Simulation summary

[r²SCAN] Σ5 (310)[001] symmetric tilt coincidence-site-lattice boundary in CsCl-type NiAl with Ru occupying the Al site, substituting on the most compressed Al site, one solute atom per 0.78 nm² (remark: not checked against measurements): solute binding energy relative to a substitutional site in bulk NiAl, negative if bound = 0.21 eV